Computed values

According to GGA-PBEsol, Al3Pt2Rh (P4/mmm) has a bulk elastic modulus of 206 GPa. At the GGA-PBEsol level, CrMoSb4 (Cm) shows a DOS within ~0.4 eV of EF of 0.534 states/eV per atom and a largest local spin magnetic moment μ_spin of 1.812 Bohr magnetons. According to GGA-PBEsol, Ca2NbO4 (I4/mmm) has a volume of 13.3 Å^3/atom. At the HSEsol level, Y3Co4As4 (Immm) shows a calculated band gap Eg of 0.00 eV. According to HSE06 hybrid DFT, ordered Mg0.25Cd0.75Te0.25Se0.75 (R3m) has a calculated minimum direct band gap of 1.803 eV and a directional harmonic mean hole mass ⟨1/mh*⟩⁻¹ of 0.319 mₑ. At the r2SCAN meta-GGA level, LaSiZn (P-6m2) shows a Debye temperature (elastic) of 381.2 K. At the HSE06+D3 level, Ge2H4O2SSe (Pc) (at 4 GPa) shows an average electron effective mass of 0.62 mₑ. According to GGA-PBEsol, Ge2NiPdPt2 (P3m1) (+3% uniaxial strain along [1-100]) has a volume of 14.8 Å^3/atom. According to PET-MAD-S 1.6 (machine-learned potential), Cd2F5K (Immm) has a bulk elastic modulus of 65 GPa. According to DFT-LDA, As2Ba2OPb2 (I4/mmm) (remark: doubtful: it includes the strain energy of another functional's geometry) has an E_form of -0.99 eV/atom. According to rSCAN, ordered Mg0.2Hg0.2Zn0.6S (Imm2) has an average electron effective mass of 0.20 mₑ. According to GGA-PBEsol, HfO5W (Pm) (-1% biaxial strain in the (001) plane) has a volume of 12.6 Å^3/atom.